Calculated properties

| formula | case | method | remark | result |
|---|---|---|---|---|
| isolated slab with 8 metal-atom layers built from bulk P21/c Hf<sub>0.5</sub>Zr<sub>0.5</sub>O<sub>2</sub> in the (110) orientation | interleaved Hf and Zr planes, top and bottom surfaces each with 1 NH<sub>3</sub> adsorbed per 38 Å² cell | one-shot HSE06 on r2SCAN+rVV10 orbitals and geometries | not checked against measurements; sensitive to the arrangement of H; the k-mesh can miss a band edge | E<sub>vac</sub> − E<sub>VBM</sub> at the surface with the higher E<sub>vac</sub> 5.57 eV; ionization energy of the surface with the lower vacuum level 5.40 eV |
| isolated slab with 6 metal-atom layers built from bulk P21/c HfO<sub>2</sub> in the (111) orientation | bare, doped with 2 N for O and 1 O vacancy per 49 Å² cell, dopants in the second cation layer | r2SCAN+rVV10 | not checked against measurements; includes a lasting rearrangement of the host; includes a move of the O vacancy to the surface; the k-mesh can miss a band edge | ionization energy (IE) on the side nearer the dopant atoms 6.35 eV; far-side ionization potential (IP) 7.12 eV; dopant-side electron affinity 2.28 eV; electron affinity of the far surface 3.06 eV; calculated electronic band gap (counting any surface states) 4.1 eV |